Calculated properties

r2SCAN gives ThTl6I10 [C2/m] a total magnetic moment per atom of 0.00 μ_B/atom. r2SCAN+rVV10 gives InLiRb2I6 [I4] a total magnetic moment per atom of 0.00 μ_B/atom. r2SCAN gives Mn4Cs3P3Cl2 [P4/mmm] a total magnetic moment per atom of 0.00 μ_B/atom. r2SCAN+rVV10 gives ScGdS3 [Pnma] a total magnetic moment per atom of 0.00 μ_B/atom. r2SCAN gives SnMg3Li2Te2 [R-3m] a total magnetic moment per atom of 0.00 μ_B/atom. r2SCAN predicts that KRbCsTe3 [Amm2] has a total magnetic moment per atom of 0.00 μ_B/atom. r2SCAN gives TlZnPO4 [P21] a total magnetic moment per atom of 0.00 μ_B/atom. r2SCAN+U+rVV10 predicts that MnVO7S [P1] has a total magnetic moment per atom of 0.00 μ_B/atom. r2SCAN gives MgRbF3 [P63/mmc] a total magnetic moment per atom of 0.00 μ_B/atom. r2SCAN+rVV10 predicts that RbCl3 [P4/mmm] has a total magnetic moment per atom of 0.00 μ_B/atom. PBE gives ThRuAl2 [Cmcm] a total magnetic moment per atom of 0.00 μ_B/atom. r2SCAN+rVV10 gives TaSiI3Cl5 [Pm] a total magnetic moment per atom of 0.00 μ_B/atom. r2SCAN+rVV10 gives CuSrIO6 [R3] (remark: the magnetic order is undecided) a total magnetic moment per atom of 0.22 μ_B/atom. r2SCAN predicts that Mn2LuGe2 [I4/mmm] has a total magnetic moment per atom of 0.00 μ_B/atom. r2SCAN+rVV10 predicts that Gd2CBr [R-3m] has a total magnetic moment per atom of 3.67 μ_B/atom. HSEsol gives K3AgS2 [P42/mcm] a total magnetic moment per atom of 0.00 μ_B/atom.